When the aqueous conversion of [Sc(SO4)(H2O)5]⁺ (pentagonal bipyramidal, singlet, ligand bound by 2 sulfuryl O) to [Sc(SO4)(H2O)7]⁺ (square antiprismatic, singlet, ligand bound by 1 sulfuryl O) (balanced by liquid water; ligand, in any protonation state: sulfate) is calculated with PBE0-D3(BJ)/SMD//B3LYP-D4 with no outer waters (remark: not checked against measurements), the change in standard Gibbs free energy at 25 °C is 32.1 kJ/mol.
When the elementary step CH₂NH* → CH₂N* + H* on the Si-terminated (210) surface of TiSi (cell with b < c < a) is calculated with rev-vdW-DF2 (remark: this method missed its lab check), the Ea from the adsorbed reactant is 0.82 eV and the transition-state energy referenced to the vapour-phase reactant is -0.87 eV.
We ran r²SCAN on a Zn atom (bonded to 4 O; 3.84 Å from the defect) at an O vacancy holding two H (charge +2; as one H on metal and a hydroxyl; the missing O was bonded to 2 In and 1 Ga; nearest metals Ga at 1.7 Å, In at 2.0 Å, In at 2.4 Å, Ga at 3.3 Å and Zn at 3.8 Å) in low-density amorphous InGaZnO₄ (4.75 g/cm³) (remark: such values missed their lab check; a learned potential made the glass) and found that its ⁶⁷Zn C_Q is -28.5 MHz and its quadrupolar asymmetry is 0.59.
We ran r2SCAN+rVV10 on a Pca2_1 Hf₀.₅Zr₀.₅O₂ (101) slab in vacuum (8 cation layers) (clean slab, polar axis along c, alternating Hf/Zr layers, in-plane lattice constants optimized, areas and face polarity labels taken from the as-cut slab) (remark: not checked against measurements; the film left that phase as it relaxed, and what it became depends on the search; the k-mesh can miss a band edge) and found that its ionisation energy of the positively polarised face is 7.12 eV, its IP on the negative side of the polarization is 6.92 eV, its Eea (positively polarised face) is 2.96 eV, its Eea (negatively polarised face) is 2.76 eV and its calculated VBM–CBM gap (counting any surface states) is 4.2 eV.
We ran r2SCAN+rVV10 on the etch step (*O)2SiF2 + Cl(g) → (*O)SiClF2 + *O• (Cl• breaking the Si-O back bond, from the Si side; once the site has reacted with 1 HF) on a-SiO₂ surface, F surface density 4.1 nm⁻² (1.45 nm² cell, Si site starting with 1.56 and 1.57 Å bonds to F and 1.60 and 1.60 Å bonds to O) (remark: this method missed its lab check on barriers; one patch of a glass that a learned potential made; one site of one small amorphous model; semilocal DFT tends to lower or remove radicals' barriers; the surface is metastable, as it has a lower form; without the halogen atom's spin-orbit coupling) and found that its ETS relative to the separated reactants is 0.91 eV.
When the reaction [C5H6O2]H* + Ru(EtCp)(dmpd) → [C5H6O2]Ru(EtCp)* + Hdmpd (Ru(EtCp)(dmpd) = (2,4-dimethylpentadienyl)(ethylcyclopentadienyl)ruthenium) at a full inhibitor layer of acetylacetone (enol) (bound by Hacac → C5H7O2* + ½ H2; 2.5 per nm²) on pristine Ru(0001) (10 Pa gas pressure, 1.57 nm² cell) is calculated with transition-state theory on optB88-vdW//r2SCAN+rVV10 (remark: not checked against measurements; from a constrained structure, not a true saddle; the top may be a constrained point on the way into the layer; with estimated vibrations), the lg(r_net / s⁻¹) per site, competing pathways excluded, T = 150 °C is -11.1, the lg(r_net / s⁻¹) per site, competing pathways excluded, T = 250 °C is -9.2 and the lg(r_net / s⁻¹) per site, competing pathways excluded, T = 350 °C is -7.9.
When an O atom (neighbours Ga at 1.86 Å (which has 3 O), Ga at 1.90 Å (5 O), Ga at 1.90 Å (4 O); 2.12 Å from the defect) at an O vacancy (charge +1; the missing O was bonded to 3 Ga; nearest metals Ga at 1.6 Å, Ga at 1.8 Å, Ga at 2.4 Å, Ga at 3.6 Å and Ga at 3.7 Å) in In-Ga-Zn oxide (amorphous, 1:4:1 metal atomic ratio) is calculated with HSE06 on r2SCAN geometries (remark: a learned potential made the glass; this form is never the stable one in HSE06), the l = 0 component of the spin population in the atom's PAW augmentation sphere is 0.008 electrons and the p-orbital spin population in the atom's PAW sphere is 0.052 electrons.
We ran binary-encounter-Bethe (BEB) theory on Hartree-Fock orbitals with an ωB97M-V threshold on gaseous ZrCl4(NH3) (name: amminetetrachlorozirconium) (remark: not checked against measurements; Hartree-Fock's electronic state may differ from DFT's) and found that its total electron ionization cross section at 100 eV is 18.1 Å², its total electron ionization cross section at 200 eV is 14.2 Å², its total electron ionization cross section at 500 eV is 8.23 Å² and its total electron ionization cross section at 1000 eV is 4.97 Å².
We ran PBEsol on perovskite-type NaTaO₃ ((001) film coherently strained by +3% in plane, Cc space group) (remark: not checked against measurements) and found that its calculated VBM–CBM gap is 2.7 eV.
When an isolated neutral Mg–P atom pair (lowest-lying state found, classical elastic scattering, repulsive part of the interaction, vs. relative kinetic energy) is calculated with scalar-relativistic CCSD(T) (remark: not checked against measurements; less sure, as one determinant describes the pair poorly), the momentum-transfer cross section at 100 eV is 2.61 Å², the momentum-transfer cross section at 300 eV is 1.40 Å², the momentum-transfer cross section at 1000 eV is 0.637 Å² and the momentum-transfer cross section at 3000 eV is 0.251 Å².
When the reaction [C4H11N]* + HfCl4 → [C4H11N]·HfCl4* at a full inhibitor layer of butylamine (bound by BuNH2 → C4H11N*; 1.7 per nm²) on amorphous Si₃N₄ with 4.3×10¹⁴ cm⁻² NH₂ and 4.3×10¹⁴ cm⁻² NH (10 Pa gas pressure, 1.16 nm² cell) is calculated with transition-state theory on rev-vdW-DF2//r2SCAN+rVV10 (remark: not checked against measurements; an unconfirmed saddle; its edge-sharing tetrahedra may be unusually reactive; one patch of a glass that a learned potential made; the product can fall back, so it assumes a further step that takes 1 s; the reference layer relaxed to a lower form; the separated products may be too high; the slab has a lower form; with estimated vibrations), the lg(r_net / s⁻¹) per site, competing pathways excluded, T = 150 °C is -8.9, the lg(r_net / s⁻¹) per site, competing pathways excluded, T = 250 °C is -7.2 and the lg(r_net / s⁻¹) per site, competing pathways excluded, T = 350 °C is -6.0.
When the gas-phase dissociation LaCl3(AsH3)⁺ → LaCl3⁺ + AsH3 is calculated with ωB97M-V//ωB97X-D3(BJ) (remark: not checked against measurements), the E_diss at 0 K is 1.47 eV.
When layered hexagonal GaN co-doped with 8.33 cat% Mg and 8.33 cat% Zr, held flat (fully relaxed, single Ga₄₀Mg₄Zr₄N₄₈ SQS) is calculated with PBEsol (remark: not checked against measurements), the energy relative to the wurtzite phase is 319.5 meV per formula unit.
We ran r2SCAN ΔSCF on r2SCAN+rVV10 geometries on a C atom (in CH3; bonded to 3 H, and to 3 Co of the surface; one of 2 alike) of reacted AlMe3 (split into CH3Al (on Co) and 2 × CH3 (on Co)) on bare Co(0001) surface (at a coverage of 1.19/nm²) (remark: its lab check passed, but had no case like this; other products may be lower) and found that its EB(C 1s) (EF = 0, calibrated to one experimental line) is 283.88 eV.
When a Si atom (bonded to 4 Si at 2.34 to 2.58 Å; 0.7 Å from the defect's centre; 4.5 Å into the Si from the interface) at a Si vacancy (charge -1; spin moment 1 μB; 5.1 Å into the Si from the interface) in a stack of Si₄O₅N₂ on (001)-oriented Si is calculated with r2SCAN ΔSCF on HSE06 geometries (remark: atoms' shifts narrowly missed their lab check; one small model of the interface; the mean of any spin-split line; atoms move off their sites; the defect has rebonded away from its first site; includes a move of the unpaired electrons, which photoemission may not show; the frozen core made Si's shifts 12% too large in test molecules), the ΔEB(Si 2p) relative to the same atom in the defect-free system is 0.02 eV.
When a Sb(S) center in zinc-blende cadmium sulfide [F-43m] is calculated with r²SCAN, the shortest Sb–S bond length, q = +5 is 2.45 angstrom, the displacement of Sb from the lattice site in charge state +5 is 2.05 angstrom, the shortest Sb–S bond length, q = +3 is 2.51 angstrom, the displacement of Sb from the lattice site in charge state +3 is 1.48 angstrom, the shortest Sb–Cd bond length, q = 0 is 2.68 angstrom and the displacement of Sb from the lattice site in charge state 0 is 0.03 angstrom.
When an In atom (neighbours O at 2.06, 2.09, 2.10, 2.14 and 2.22 Å; nearest metal Ga at 3.13 Å; 2.52 Å from the defect) at interstitial H (charge 0; as H on metal; nearest metals Ga at 2.1 Å, Ga at 2.5 Å, In at 2.5 Å, Ga at 2.6 Å and Ga at 3.1 Å) in a-InGaO (In:Ga = 1:2) is calculated with HSE06 on r2SCAN geometries (remark: a learned potential made the glass; this form is never the stable one in HSE06), the l = 0 component of the spin population in the atom's PAW augmentation sphere is -0.004 electrons, the p-orbital spin population in the atom's PAW sphere is -0.004 electrons and the d component of the site-projected spin magnetisation (PAW sphere) is 0.001 electrons.
When the reaction Al(acac)3* → Al vacancy + Al(acac)3(g) at a top Al atom (originally bonded to 3 O and 3 F) on fluorinated α-Al2O3(0001), with 15.3 F per nm² (1.37 nm² cell) is calculated with ωB97M-V//r2SCAN+rVV10 (remark: not checked against measurements; a state may be metastable), the etch product desorption energy is 1.37 eV.
When the gas-phase dissociative ionization e⁻ + PdCp(allyl) → PdCp⁺ + allyl + 2 e⁻ is calculated with B2GP-PLYP-D3(BJ)//ωB97X-D3(BJ) (remark: not checked against measurements), the thermodynamic threshold (T = 0 K) is 10.11 eV.
When the band of the Si-Cl stretch of Cl bonded to Si (one mode per cell) at the reacting site after the step SiH2Cl2(g) → SiH2Cl* + Cl* (at neighbouring atoms of two dimers in one row (bare Ge and bare Ge)) on Si(001)-(2×1) slab with the remaining surface sites passivated by hydrogen (A_cell = 2.4 nm²) is calculated with r2SCAN+rVV10 (remark: the product may have lower forms), the mean bond distance of the stretching bonds is 2.050 angstrom and the longitudinal interatomic force constant (Cartesian IFC) of the bond is 15.3 eV/Å².
We ran ωB97M-V/SMD//B3LYP-D4 on the second intermediate in the aqueous cleavage of the Si-N bond of Si(NHSiH3)2F-NHSiH3 (a cluster model of silicon nitride) by water (helped by ethylenediamine) (3 further explicit waters, etchant at 1 mol/L, associative path; at this point: adduct) and found that its Wiberg bond index of the Si–N bond to the leaving group is 0.73, its IAO atomic charge at the Si centre is 1.76 e, its IAO charge q(N) of the leaving atom is -1.17 e and its Si–O Wiberg index for the newly created bond is 0.54.
We ran rev-vdW-DF2 on *CH₃CHCH₂ → *CH₃CHCH + *H on TaSi₂(10-12) (Si-terminated) and found that its d(C–H) at the transition state for the bond being cleaved is 1.79 angstrom, its imaginary frequency of the transition state (magnitude, rigid slab) is 846 cm-1, its net Bader charge of the adsorbate at the transition state is -1.55 e and its ZPE correction to the forward barrier is -0.15 eV.
We ran r2SCAN+rVV10 on aniline adsorbed on Si0.5Ge0.5(100)-(2×1), with one H on each dimer atom (1.22 nm² cell) (remark: one random arrangement of the alloy) and found that its change in the surface-normal dipole moment per cell on adsorption, positive if its positive end is on the vacuum side is 0.03 e Å, its ΔE_ZPE of adsorption is 0.02 eV and its harmonic adsorption entropy at 250 °C and 1 bar is -153 J/(mol K).
When a 5-layer stack of BN in Ab Ca Bc Cb Ba stacking (sites lettered from the bottom, anions in capitals) is calculated with r2SCAN+rVV10, the interlayer spacing between layers 1 and 2 from the bottom (nearest atomic planes) is 3.277 angstrom, the interlayer spacing between layers 2 and 3 from the bottom (nearest atomic planes) is 3.261 angstrom, the interlayer spacing between layers 3 and 4 from the bottom (nearest atomic planes) is 3.269 angstrom and the interlayer spacing between layers 4 and 5 from the bottom (nearest atomic planes) is 3.275 angstrom.